{"compound": "MnGe2I6", "space_group": "C2/m", "method": "r²SCAN+rVV10", "m_e* [m_e]": 1.32}
{"compound": "tetragonal Ir2PdSi2", "space_group": "P4/mbm", "system": "on the lattice of Co2PdSi2", "method": "DFT (r2SCAN)", "electronic density of states near the Fermi level (within about 0.2 eV) [states/eV per atom]": 0.262}